IrTa$_{2}$W$_{2}$ in I4/mmm was studied in HISS (remark: without LO-TO splitting), where its highest optical phonon frequency at Γ equals 219 cm⁻¹. Be$_{2}$Se$_{4}$TeZn$_{3}$ in R3m ((11$\bar{2}$0)-plane biaxial strain: -1%) was studied in DFT-r2SCAN, where its E$_{strained}$ − E$_{unstrained}$ equals 1.845 meV per atom and its mean biaxial stress (tension positive) equals -1.380 GPa.